Computed values

HSE06+D3(BJ) run on SnSSe [No. 26] finished: onset energy of strong light absorption (abs. coeff. 10/μm) = 2.629 eV, reflectance at 589 nm = 27.08 %, refractive index at a wavelength of 589 nm = 3.169, k (589 nm) = 0.056, refractive index at a wavelength of 193 nm = 2.584, k (193 nm) = 2.468